Simulation summary

Calculations on SiIN(CH$_3$)$_2$(a) → N(CH$_3$)$_2$(a) + SiI(a) at the Si-terminated Mo$_5$Si$_3$(110) surface with rev-vdW-DF2 (remark: not checked against measurements) yield a Δ$_r$E for separately adsorbed species of -0.37 eV.
With HSE06 ΔSCF on r²SCAN geometries, we obtain for Mg on In's site next to W on In's site in bixbyite In2O3 [Ia-3] (charge +2, on the In site with 6 O at 2.18 Å and the In site with 6 O at 2.13 to 2.23 Å, atom: Mg with 6 O at 2.04 to 2.51 Å, part of the defect) (remark: such values missed their lab check, which had only other elements; the frozen core may make Mg's shifts 10 to 20% too large) a Mg 2p core-level binding energy shift relative to substitutional Mg on the In site in charge state -1 of 1.34 eV.
With r²SCAN+rVV10, we obtain for the band of the bend of OH bonded to Si (the higher in wavenumber of 2 such; one mode per cell) at the reacting site after the step Zn-O-H* + Hf(NMe2)4 → Zn-O-Hf(NMe2)3* + HNMe2 (earlier: ZnMe2 binds at O-H and loses Me as CH4, then H2O replaces the grafted group's Me with OH, releasing CH4) on α-cristobalite SiO2(101) with 4.9 single silanols per nm² (1.6 nm² cell) (remark: such values missed their lab check in r2SCAN+rVV10; the product may have lower forms) a harmonic wavenumber of 1182 1/cm and a harmonic frequency ω of the deuterated analog (D for H) of 867 1/cm.
Calculations on a Ga atom (bonded to 4 O; 2.59 Å from the defect) at an O vacancy holding one H (charge -1; as H on metal; the missing O was bonded to 1 In, 1 Ga and 1 Zn; nearest metals Zn at 1.7 Å, In at 1.9 Å, Ga at 2.3 Å, Ga at 2.6 Å and Ga at 3.1 Å) in non-crystalline InGaZnO$_4$ with LAK on r²SCAN geometries (remark: such values missed their lab check; a learned potential made the glass; it may ionize in a larger cell; metals trap two of the electrons, and in HSE06 such forms are almost never as stable as charge +1) yield a gallium-71 quadrupolar coupling C_Q of -19.3 MHz.
With ωB97X-D3(BJ), we obtain for an intermediate complex in the ligand exchange Co(CH$_2$CHCH$_2$)(CO)$_3$ + Al(C$_2$H$_5$)$_3$ → Co(C$_2$H$_5$)(CO)$_3$ + Al(CH$_2$CHCH$_2$)(C$_2$H$_5$)$_2$ in the gas phase (singlet, with both the reactant and the product bonds) an entropy minus the summed entropies of the isolated reactants, all at 1 bar and 298 K of -200.7 J/(mol K), a d(Co–H) of the additional bond between the reactants of 1.86 angstrom, a Mayer bond order of the additional Co–H bond between the two reactants of 0.15 and a q$_{Hirshfeld}$ (first reactant fragment) of 0.17 e.
Calculations on a Ca atom occupying a Sn lattice site (CaSn) in rutile tin(IV) oxide (charge -1, spin 1/2, about Cs symmetry, nucleus: Sn with 6 O at 1.96 to 2.14 Å, 2.14 Å from the atom with the most spin) with DD-PBE0 on HSE06 geometries (remark: the isotropic part lacks core polarization) yield an a$_{iso}$(¹¹⁹Sn) of 111 MHz and an anisotropic part (A∥ − a)/2 of the ¹¹⁹Sn hyperfine interaction of 5.56 MHz.
With r²SCAN+rVV10//rev-vdW-DF2, we obtain for the reaction cyclo[C(CH3)(SiI2)CHCHCHCH]* → (MeCp)* + SiI2* on Si-terminated HfSi(210) (axes b < c < a) (remark: the same calculation in rev-vdW-DF2 missed its lab check) an activation energy from the adsorbed reactant of 1.04 eV.
With HSE06, we obtain for a Si vacancy near the interface of nitrided SiO2 on the polar faces of 4H-SiC (1.3 Å into the 4H-SiC from interface 2, the C face, (000-1), of 4H-SiC against nitrided SiO2, at a site bonded to 2 C + 2 N) (remark: one site in one model; includes a wider rearrangement of the stack; this method missed its lab check) an E(-1/-2) − E$_V$, with E$_V$ of amorphous SiO$_2$ of 5.29 eV and an energy from the -1/-2 transition level up to the amorphous SiO$_2$ CBM of 2.18 eV.
Calculations on the homogeneous gas-phase protolytic reaction between WOF$_3$I and HI producing WOF$_2$I$_2$ and HF with transition-state theory with Eckart tunneling on PW6B95-D3(BJ)//ωB97X-D3(BJ) (remark: the same calculation in ωB97M-V missed its lab check on rates) yield a common logarithm of the high-pressure limiting rate coefficient in cm³ molecule⁻¹ s⁻¹ at 100 °C of -21.2, a common logarithm of the high-pressure limiting rate coefficient in cm³ molecule⁻¹ s⁻¹ at 200 °C of -19.7, a common logarithm of the high-pressure limiting rate coefficient in cm³ molecule⁻¹ s⁻¹ at 300 °C of -18.6 and a common logarithm of the high-pressure limiting rate coefficient in cm³ molecule⁻¹ s⁻¹ at 400 °C of -17.9.
With RPBE ΔSCF on r²SCAN+rVV10 geometries, we obtain for a C atom (bonded to N and 3 C) of intact adsorbed Ta(NtBu)(NEt2)3 on bare C54-TiSi2(001) (coverage 0.64 per nm²) (remark: not checked against measurements; the thin slab distorts; the surface is metastable, as it has a lower form; partly dissociated, with a bond stretched by over 18%; at best metastable, as a reacted form is lower; a bond of the surface opens) a core-level C 1s binding-energy shift (relative to C bonded to N and 3 C in gaseous Ta(NtBu)(NEt2)3, after adding the adsorbate-free surface's work function) of -0.55 eV.
Calculations on an O atom (bonded to 3 Ga; 3.94 Å from the defect) at interstitial H (charge -1; as a hydroxyl; nearest metals Zn at 2.3 Å, Ga at 2.5 Å, Ga at 3.1 Å, Zn at 3.4 Å and Ga at 3.4 Å) in Ga-Zn-O in the amorphous phase (Ga:Zn at. ratio 2:1) with LAK on r²SCAN geometries (remark: such values missed their lab check; a learned potential made the glass; metals trap two of the electrons) yield a ¹⁷O quadrupolar coupling constant C_Q of 3.56 MHz.
Calculations on Hf on Al's site next to interstitial H in wurtzite AlN [P63mc] (charge -1, spin 1/2, about C1 symmetry, nucleus: N with 4 Al at 1.86 to 1.91 Å, 3.62 Å from the atom with the most spin) with r²SCAN on HSE06 geometries (remark: in a test radical the isotropic part was over 25% off the all-electron value) yield an isotropic part of the nitrogen-14 hyperfine tensor of 29.0 MHz and a dipolar hyperfine coupling T of ¹⁴N (A∥ = A$_{iso}$ + 2T) of 1.89 MHz.
With TASK on r²SCAN geometries, we obtain for InGaZnO4 (R3m) with I on 2.78% of the O sites (1.4×10²¹ cm⁻³) (crystal with Ga and Zn in separate layers, periodic array of neutral dopants, site beside 1 Ga and 3 Zn, at the undoped r2SCAN lattice, no spin-orbit coupling) (remark: the same calculation in HSE06 missed its lab check) a Moss–Burstein shift from rigid-band filling of the pure host to the same electron concentration of 1.265 eV, an electron effective mass from the plasma frequency (undoped host, rigid bands, same n) of 0.476 mₑ and a bare plasma energy for the same number of electrons in the rigid bands of the undoped host of 1.99 eV.
With PBEsol on r²SCAN geometries, we obtain for one impact of a neutral 25 eV C atom on rearranged form of bare β-Si3N4(0001) (incident along the normal, on a line that passes 1.78 Å from N 0.8 Å below the top and 0.46 Å from Si 1.9 Å below the top, slab at 0 K) (remark: not checked against measurements; one trajectory, not a mean) a permanent energy change from the C impact (relaxed slab with the C and any ejected species at rest, vs. untouched slab and free projectile) of -5.72 eV.
Calculations on Ru substituting for Al at the coincidence interface of Al3Sc(111) with Ti-terminated TiN(111) (substituting for Al 1.1 Å from the interface plane, one solute atom per 0.87 nm², matched at 1:4 surface cells, rotated by 0°, TiN strained by -3.4% and -3.4%) with r2SCAN (remark: not checked against measurements; an idealized interface, with no sites tried inside the TiN) yield a solute segregation energy, referenced to a substitutional site in bulk Al$_3$Sc (negative values favour segregation) of 0.72 eV.
With r2SCAN, we obtain for a Zn atom (bonded to 4 O; 2.70 Å from the defect) at interstitial H (charge -1; as a hydroxyl; nearest metals Zn at 2.3 Å, Zn at 2.5 Å, Zn at 2.7 Å, In at 2.7 Å and In at 2.7 Å) in amorphous In-Zn oxide (In:Zn = 1:3) (remark: not checked against measurements; a learned potential made the glass; it may ionize in a larger cell; metals trap two of the electrons, and in HSE06 such forms are almost never as stable as charge +1; without the cell's charged background, about 0.2 eV higher per unit of positive charge; with the core hole its sign may differ) an initial-state Zn 1s core-level shift (CLS) from the mean Zn binding energy in the defect-free film of -0.16 eV and an initial-state Zn 1s core-level binding energy shift relative to the same atom in the defect-free structure of -0.30 eV.
With HSE06, we obtain for a Hg atom occupying a Si lattice site (HgSi) in 4H-carborundum [P6$_3$mc, No. 186] (4H polytype, charge -1, spin 1/2, on the hexagonal site of Si, about C1 symmetry, nucleus: C with 3 Si at 1.82 to 1.85 Å and 1 Hg at 2.17 Å, 3.51 Å from the atom with the most spin) a ¹³C hyperfine tensor eigenvalue with the smallest absolute value of -1.60 MHz, a middle principal component of the carbon-13 HFC tensor (ordered by magnitude) of -2.02 MHz, a largest-magnitude principal value of the ¹³C hyperfine tensor of 53.8 MHz and a core-polarization contribution to the ¹³C isotropic hyperfine coupling constant of -21.7 MHz.
With r2SCAN, we obtain for (001) cleavage through a layer of interstitial B in moly disilicide [I4/mmm, No. 139] (C11b, B areal density 2.44 atoms/nm², i.e. 1 per 4 primitive cells of the cleavage plane, no net charge, cleavage between layers separated by 1.33 Å, symmetric Si termination) (remark: not checked against measurements) a change in the work of rigid separation from the pure host value, per boron atom of -1.87 eV, a theoretical cohesive strength for rigid-block separation of 32.2 GPa and a change in peak cohesive stress (σ$_{max}$ − σ$_{max}$,pure)/σ$_{max}$,pure of -8.9 %.
With binary-encounter-Bethe (BEB) theory on Hartree-Fock orbitals with an ωB97M-V threshold, we obtain for gaseous Si(NH2) (name: amidosilicon) (remark: this method missed its lab check) a peak electron-impact total ionization cross section (TICS) of 6.74 Å².
With r²SCAN+rVV10//rev-vdW-DF2, we obtain for HI(ads) → H(ads) + I(ads) over Mo(110) at 1.8 nm⁻² CH$_2$CHCHCH$_2$ precoverage (surface cell area 1.12 nm²) (remark: not checked against measurements; the layer has a lower arrangement that the search missed) a Δ$_r$E for separately adsorbed species of -2.95 eV.
Calculations on Ca/1H-NbS$_2$ monolayer with one upper-face S monovacancy (one Ca atom, no substrate) with rev-vdW-DF2 (remark: not checked against measurements) yield an E$_b$(top→bottom) through the sheet, referenced to the landing site of 3.95 eV and a penetration barrier from below, relative to the landing site of 3.95 eV.
Calculations on C–F bond scission of adsorbed CF to C* and F* on Pt(111) with RPBE//rev-vdW-DF2 yield an activation energy from the adsorbed reactant of 1.94 eV.
With r²SCAN molecular dynamics, we obtain for a struck Hf lattice atom in hafnium(IV) oxide (monoclinic baddeleyite, a < b < c, β = 99°, bonded to 7 O, 192-atom supercell at 0 K, recoil along [-1 -0.09 0.02], 47° from pointing at a bonded neighbour, impact parameter 0.8 Å to the O atom 3.5 Å ahead, single trajectory at 51.4 eV recoil energy) a time of maximum potential energy of 124.9 fs, a PKA displacement magnitude Δr at maximum E$_{pot}$ of 3.95 angstrom, a Hf–Hf distance of closest approach in the simulation cell of 2.08 angstrom, a d$_{min}$(Hf–O) reached in the cell of 1.54 angstrom and an O–O distance of closest approach in the simulation cell of 1.92 angstrom.
With r2SCAN, we obtain for a H–N defect pair (H$_{i}$–N$_{S}$) in 2H-tungsten(IV) sulfide [P6$_3$/mmc, No. 194] (2H polytype, at the measured lattice, charge 0, C3v symmetry, local vibrational mode: the 3rd highest of 4) a H→D isotope shift of the defect's harmonic vibrational frequency of -19.6 1/cm, a ν(H)/ν(D) (harmonic, H → D at the defect) of 1.032 and a harmonic ¹⁴N → ¹⁵N isotope shift for the defect N atom of -18.4 1/cm.
With r2SCAN, we obtain for Rh migration by the interstitial mechanism in Ni2Si [Pnma] (axes b < a < c) a rhodium Bader net charge in the minimum-energy state of -0.59 e, a magnetic moment of Rh in the lowest-energy state of 0 Bohr magnetons, a ground-state relaxation volume of 21.5 Å³, a shortest Rh–Si interatomic distance in the most stable configuration of 2.37 angstrom and a shortest Rh–Ni interatomic distance in the most stable configuration of 2.65 angstrom.
With RPBE//r²SCAN+rVV10, we obtain for the reaction Ni(OCH3)2* → Ni vacancy + Ni(OCH3)2(g) at a top Ni atom (originally bonded to 5 F) on NiF2(110) (1.20 nm² cell) (remark: not checked against measurements) an energy to desorb the etch product of 2.11 eV.
With r²SCAN+rVV10, we obtain for a shorted metal-ferroelectric-metal structure of Pca2_1 Hf$_{0.5}$Zr$_{0.5}$O$_2$(111) with Ru(0001) as top and bottom electrodes (6 cation planes thick, ordered alloy, hcp Ru strained to fit the film, abrupt single-domain model, polarization counted from cubic fluorite, with V in place of all the outermost cations and 1/2 O added for each outermost cation at its top interface, polarized away from the top interface) (remark: not checked against measurements) an out-of-plane polarization at the film center normalized to the bulk value of 96 %.
Calculations on substitutional B on the Ru site in amorphous Ru$_{37}$Ta$_{37}$N$_{26}$ (averaged over sites) with RPBE on r²SCAN geometries (remark: not checked against measurements; a learned potential made the glass; some hops don't start from their lowest state; only 2 sites gave a value; sites were chosen for an easy hop of the host's atom) yield an E$_m$ into a neighbouring V_Ru of 0.93 eV.
Calculations on reacted Mo(NtBu)2(NMe2)2 (turned into C12H31MoN4 (with H from the slab, with no bond to the surface)) on Ru(0001), with a full layer of H in fcc hollows (coverage 0.63 per nm²) with r²SCAN on r²SCAN+rVV10 geometries (remark: other products may be lower) yield a work function Φ of the adsorbate/substrate system of 3.08 eV.
Calculations on an O atom (bonded to 3 In and 1 Zn; 2.86 Å from the defect) at interstitial H (charge +1; as a hydroxyl; nearest metals Zn at 2.5 Å, In at 2.6 Å, In at 2.6 Å, In at 2.7 Å and In at 3.1 Å) in amorphous In-Zn oxide (In:Zn = 1:1) with r2SCAN (remark: such values missed their lab check; a learned potential made the glass; includes a lasting rearrangement of the glass) yield a ¹⁷O quadrupolar coupling constant C_Q of -2.97 MHz and an asymmetry parameter η of the electric field gradient tensor of 0.08.
Calculations on substitutional Sb on the Ta site in amorphous Ni$_{50}$Ta$_{50}$ (averaged over sites) with PBEsol on r²SCAN geometries (remark: not checked against measurements; a learned potential made the glass; only 2 sites gave a value; sites were chosen for an easy hop of the host's atom) yield an impurity–vacancy binding energy with a neighboring V_Ta (positive values mean attraction) of 0.62 eV and an E$_m$ into a neighbouring V_Ta of 0.38 eV.
Calculations on one impact of a neutral 15 eV Ar atom on bare (100) face of Si$_{0.5}$Ge$_{0.5}$ reconstructed into a p(2×2) pattern of tilted dimers (perpendicular incidence, aimed at a spot 0.1 Å from the uppermost Si, trajectory missing an Si at 0.9 Å depth by 0.10 Å and an Ge at 3.1 Å depth by 1.97 Å, substrate temperature 0 K, depths below the highest host atom, negative above it) with r²SCAN molecular dynamics (remark: one trajectory, not a mean) yield a potential energy change at 1.3 fs of -0.02 eV, a potential energy change at 8.9 fs of 0.07 eV, a potential energy change at 16.6 fs of 0.60 eV, a potential energy change at 24.6 fs of 2.57 eV, a potential energy change at 34.1 fs of 8.00 eV and a potential energy change at 36.2 fs of 7.46 eV.